Simulation summary

V2PdPt (Cmmm, No. 65); r²SCAN; absorption of a small sphere in water (400 to 700 nm) 10 μm²/μm³; absorption of a small sphere in water (700 to 1350 nm) 4.3 μm²/μm³
NiFe2I6Br2 (P-3); r²SCAN+U+rVV10; mean Bader basin volume (Ni) 12.8 Å³; mean Bader basin volume (Fe) 13.9 Å³; mean Bader basin volume (I) 43.2 Å³; mean Bader basin volume (Br) 41.2 Å³